DFT results

MS1 predicts that the (001) surface of RhPt₂Bi₄ (space group No. 12) (6.1-Å-thick slab) has a work function φ of 3.99 eV.

HISS gives the (110) surface of BaSr₄Ca₈ (space group No. 12) (15.5-Å-thick slab) a work function φ of 2.70 eV.

vdW-DF-cx predicts that the (110) surface of RuPt (space group P4/mmm) (9.5 Å film) has a work function φ of 5.45 eV.

r²SCAN gives the (101̄0) surface of Ti₆In₂O (space group No. 164) (5.1-Å-thick slab) a work function φ of 4.15 eV.

PBEsol gives the (112̄0) surface of Fe₃CoNi₃ (space group No. 160) (6.2-Å-thick slab) a work function φ of 4.39 eV.

PBEsol gives the (100) surface of LaPtAuSi2 (space group P4/nmm) (10.8 Å film) a work function φ of 4.17 eV.

HSE06 gives the (101) surface of Nb5Mo4 (space group I4/mmm) (12.1 Å film) a work function φ of 3.72 eV.

r²SCAN gives the (010) surface of Ca₂Cu₂Ga (space group No. 15) (8.3-Å-thick slab) a work function φ of 3.08 eV.

PBEsol gives the (110) surface of Fe₃Ni₇ (space group No. 12) (13.4-Å-thick slab) a work function φ of 4.76 eV.

HISS predicts that a (0001) film of Zr3In (about 10 Å thick, with Sn for the outermost In) has a work function φ of 4.14 eV.

HSE06 gives the (101̄0) surface of LaPd₂Ga (space group No. 194) (11.4-Å-thick slab) a work function φ of 3.33 eV.

PBEsol predicts that the (10-10) surface of Sc2Co3Al (space group P63/mmc) (8.7 Å film) has a work function φ of 3.49 eV.